Ge in No. 227, ordered substitutional alloy with Si occupying 1/16 of the Ge sites, charge-neutral Ge₁₅Si cell with R3m symmetry, under [111] uniaxial tensile stress, remaining stresses zero; DFT-r2SCAN; strain energy (at 15% tensile strain) 186.7 meV/atom; strain energy (at 17.5% tensile strain) 238.0 meV/atom; strain energy (at 20% tensile strain) 289.2 meV/atom
CoAl in No. 221, stretched along [110], otherwise unconstrained; DFT-r2SCAN (remark: run without spin, though a magnetic state lies lower at the highest stress); strain energy (at 1% tensile strain) 1.1 meV/atom; strain energy (at 2.5% tensile strain) 7.3 meV/atom; strain energy (at 5% tensile strain) 28.5 meV/atom; strain energy (at 7.5% tensile strain) 61.4 meV/atom; strain energy (at 10% tensile strain) 104.0 meV/atom
KTaO₃ in No. 221, cubic perovskite structure, relaxed shear deformation along [1-10] on (110); DFT-r2SCAN (remark: past the first instability in r2SCAN); strain energy (at 1.4% shear strain) 1.5 meV/atom; strain energy (at 3.5% shear strain) 9.2 meV/atom; strain energy (at 7% shear strain) 36.5 meV/atom; strain energy (at 10.5% shear strain) 80.4 meV/atom; strain energy (at 14% shear strain) 138.6 meV/atom; strain energy (at 17.5% shear strain) 208.8 meV/atom
AlN in No. 186, ordered substitutional alloy with O occupying 1/8 of the N sites, wurtzite structure, neutral Al₈N₇O cell (P1 symmetry), tensile loading along [0001] with all other stress components relaxed to zero; DFT-r2SCAN (remark: the cell distorts with no load, and only one orientation of that was followed; a metastable form, as the cell has a lower one with no load); strain energy (at 13.3% tensile strain) 178.4 meV/atom; strain energy (at 13.6% tensile strain) 187.4 meV/atom
Co in P63/mmc, in uniaxial strain normal to (0001), lateral lattice held; DFT-PBEsol; strain energy (at 1.2% tensile strain) 2.2 meV/atom; strain energy (at 3% tensile strain) 12.7 meV/atom; strain energy (at 6% tensile strain) 46.6 meV/atom; strain energy (at 9% tensile strain) 96.4 meV/atom
RhSi in No. 198, B20 structure, (001)[010] slip system sheared, remaining stresses relaxed; DFT-r2SCAN; strain energy (at 15.7% shear strain) 87.6 meV/atom; strain energy (at 17.5% shear strain) 104.3 meV/atom; strain energy (at 21% shear strain) 129.3 meV/atom
Ru in P63/mmc, ordered alloy with Ge on 1 of 16 Ru sites, neutral Ru15Ge cell of symmetry P-6m2, in tension along [0001], other stresses relaxed; DFT-r2SCAN (remark: run without spin, though a magnetic state lies lower at the highest stress); strain energy (at 1% tensile strain) 2.0 meV/atom; strain energy (at 2.5% tensile strain) 12.3 meV/atom; strain energy (at 5% tensile strain) 46.5 meV/atom; strain energy (at 7.5% tensile strain) 98.1 meV/atom; strain energy (at 8.8% tensile strain) 128.9 meV/atom; strain energy (at 10% tensile strain) 162.0 meV/atom
CuAl₂ in No. 140, C16 crystal, stretched in the [001] direction, cell otherwise free to relax; DFT-r2SCAN; strain energy (at 1% tensile strain) 0.8 meV/atom; strain energy (at 2.5% tensile strain) 4.6 meV/atom; strain energy (at 5% tensile strain) 16.7 meV/atom; strain energy (at 5.6% tensile strain) 20.5 meV/atom; strain energy (at 6.2% tensile strain) 24.4 meV/atom; strain energy (at 6.9% tensile strain) 28.3 meV/atom
P in Cmce, black-phosphorus-type structure, axes a < c < b, in tension along [010], other stresses relaxed; r2SCAN+rVV10; strain energy (at 1% tensile strain) 0.3 meV/atom; strain energy (at 2.5% tensile strain) 1.6 meV/atom; strain energy (at 5% tensile strain) 5.7 meV/atom
In in No. 139, bct, (011)[1-11] shear, other stress components relaxed; DFT-r2SCAN (remark: in r2SCAN the structure is unstable, or nearly so, even before it's strained); strain energy (at 1.4% shear strain) 0.1 meV/atom; strain energy (at 3.5% shear strain) 0.4 meV/atom; strain energy (at 5.2% shear strain) 1.0 meV/atom; strain energy (at 6.1% shear strain) 1.3 meV/atom; strain energy (at 7% shear strain) 1.6 meV/atom; strain energy (at 7.4% shear strain) 1.7 meV/atom
WS2 in P63/mmc, 2H polytype, in tension along [2-1-10], other stresses relaxed; r2SCAN+rVV10 (remark: the structure may change to another form before the highest stress); strain energy (at 15.3% tensile strain) 207.5 meV/atom; strain energy (at 15.6% tensile strain) 214.1 meV/atom; strain energy (at 15.9% tensile strain) 220.6 meV/atom; strain energy (at 16.2% tensile strain) 226.7 meV/atom; strain energy (at 16.6% tensile strain) 233.4 meV/atom; strain energy (at 16.9% tensile strain) 240.0 meV/atom
Ru₂Al₃ in No. 139, Os₂Al₃-type phase, stretched in the [110] direction under uniaxial stress conditions; DFT-r2SCAN (remark: past the first instability in r2SCAN); strain energy (at 25% tensile strain) 486.0 meV/atom; strain energy (at 27.5% tensile strain) 553.7 meV/atom; strain energy (at 30% tensile strain) 620.6 meV/atom
TiN in No. 225, fully relaxed (111)[11-2] shear deformation; DFT-r2SCAN (remark: past the first instability in r2SCAN); strain energy (at 17.5% shear strain) 186.9 meV/atom; strain energy (at 21% shear strain) 260.8 meV/atom; strain energy (at 24.5% shear strain) 342.1 meV/atom; strain energy (at 28% shear strain) 428.3 meV/atom; strain energy (at 31.5% shear strain) 518.5 meV/atom; strain energy (at 35% shear strain) 612.0 meV/atom
W in No. 229, ordered substitutional alloy with Cu occupying 1/16 of the W sites, W₁₅Cu cell in Pm-3m, no net charge, uniaxial-stress tension in [100], other stress components zero; DFT-r2SCAN; strain energy (at 1% tensile strain) 1.8 meV/atom; strain energy (at 2.5% tensile strain) 11.3 meV/atom; strain energy (at 5% tensile strain) 41.9 meV/atom; strain energy (at 7.5% tensile strain) 87.0 meV/atom; strain energy (at 10% tensile strain) 141.0 meV/atom; strain energy (at 12.5% tensile strain) 198.0 meV/atom
GaN in F-43m, in tension along [100], other stresses relaxed; DFT-r2SCAN; strain energy (at 1% tensile strain) 0.6 meV/atom; strain energy (at 2.5% tensile strain) 4.0 meV/atom; strain energy (at 5% tensile strain) 16.6 meV/atom; strain energy (at 7.5% tensile strain) 38.5 meV/atom; strain energy (at 10% tensile strain) 69.9 meV/atom; strain energy (at 12.5% tensile strain) 111.4 meV/atom
Nb in No. 229, stretched along [111], otherwise unconstrained; DFT-r2SCAN; strain energy (at 25% tensile strain) 252.4 meV/atom; strain energy (at 27.5% tensile strain) 310.5 meV/atom